Calculations on K2UZrO6 [Fm-3m] with r2SCAN shifted to the HSE06 gap with spin–orbit coupling yield a static index of refraction (electronic only) of 2.02, an electronic part of the relative permittivity (εel) of 4.07, a refractive index at a wavelength of 589 nm of 2.08, an Abbe number Vd of 24, a direct absorption onset at α = 1 μm⁻¹ of 3.66 eV and a calculated onset–gap separation (E_onset − E_gap) of 0.09 eV.

With r2SCAN shifted to the HSE06 gap, we obtain for RuZnLaBaO6 [I-4, #82] a static index of refraction (electronic only) of 2.37, an electronic part of the relative permittivity (εel) of 5.63, a refractive index at a wavelength of 589 nm of 2.52, a long-wavelength Δn of 0.026, a birefringence at 589 nm of 0.027 and a direct absorption onset at α = 1 μm⁻¹ of 2.81 eV.

With r2SCAN shifted to the HSE06 gap, we obtain for YAs3O9 [Cc, #9] a static index of refraction (electronic only) of 1.65, an electronic part of the relative permittivity (εel) of 2.74, a refractive index at a wavelength of 589 nm of 1.67, a long-wavelength Δn of 0.019, a birefringence at 589 nm of 0.020 and an Abbe number Vd of 48.

With r2SCAN+rVV10 shifted to the HSE06 gap, we obtain for Cs2Li2ThSe4 [C2/m] a static index of refraction (electronic only) of 2.20, an electronic part of the relative permittivity (εel) of 4.83, a refractive index at a wavelength of 589 nm of 2.32, a long-wavelength Δn of 0.079, a birefringence at 589 nm of 0.107 and an Abbe number Vd of 13.

Calculations on olivine-type NiLiAsO4 with r2SCAN+U shifted to the HSE06 gap yield a static index of refraction (electronic only) of 1.82, an electronic part of the relative permittivity (εel) of 3.31, a refractive index at a wavelength of 589 nm of 1.85, a long-wavelength Δn of 0.062, a birefringence at 589 nm of 0.064 and an Abbe number Vd of 43.

Calculations on C3H7CdCl2NO2 [Pna21] with r2SCAN+rVV10 shifted to the HSE06 gap yield a static index of refraction (electronic only) of 1.71, an electronic part of the relative permittivity (εel) of 2.94, a refractive index at a wavelength of 589 nm of 1.74, a long-wavelength Δn of 0.075, a birefringence at 589 nm of 0.081 and an Abbe number Vd of 47.

With r2SCAN+U shifted to the HSE06 gap, we obtain for ordered W0.5Mo0.5F3 [R-3, #148] a static index of refraction (electronic only) of 1.67, an electronic part of the relative permittivity (εel) of 2.79, a refractive index at a wavelength of 589 nm of 1.71, a long-wavelength Δn of 0.024, a birefringence at 589 nm of 0.030 and an Abbe number Vd of 23.

With r2SCAN shifted to the HSE06 gap, we obtain for BaSiO3 [C2/c] a static index of refraction (electronic only) of 1.63, an electronic part of the relative permittivity (εel) of 2.66, a refractive index at a wavelength of 589 nm of 1.65, a long-wavelength Δn of 0.020, a birefringence at 589 nm of 0.020 and an Abbe number Vd of 64. As measured, BaSiO3 (P212121) has a refractive index of 1.67.

Calculations on AuLaTe2 [Pm, #6] with r2SCAN+rVV10 shifted to the HSE06 gap yield a static index of refraction (electronic only) of 3.52, an electronic part of the relative permittivity (εel) of 12.4, a refractive index at a wavelength of 589 nm of 4.23, a long-wavelength Δn of 0.625, a birefringence at 589 nm of 0.903 and a direct absorption onset at α = 1 μm⁻¹ of 0.91 eV.

With r2SCAN shifted to the HSE06 gap, we obtain for V2ZrLi3S6 [C2/m, #12] a static index of refraction (electronic only) of 2.92, an electronic part of the relative permittivity (εel) of 8.54, a refractive index at a wavelength of 589 nm of 2.94, a long-wavelength Δn of 0.845, a birefringence at 589 nm of 0.724 and a direct absorption onset at α = 1 μm⁻¹ of 1.14 eV.

Calculations on TlLi2NaCl6 [R3, #146] with r2SCAN shifted to the HSE06 gap yield a static index of refraction (electronic only) of 1.83, an electronic part of the relative permittivity (εel) of 3.34, a refractive index at a wavelength of 589 nm of 1.89, a long-wavelength Δn of 0.013, a birefringence at 589 nm of 0.014 and an Abbe number Vd of 18.

Calculations on Be4FeSi [F-43m, #216] with r2SCAN shifted to the HSE06 gap yield a static index of refraction (electronic only) of 4.58, an electronic part of the relative permittivity (εel) of 20.9, a refractive index at a wavelength of 589 nm of 4.92, a direct absorption onset at α = 1 μm⁻¹ of 1.44 eV, a calculated onset–gap separation (E_onset − E_gap) of 0.17 eV and a direct absorption onset at α = 10 μm⁻¹ of 1.50 eV.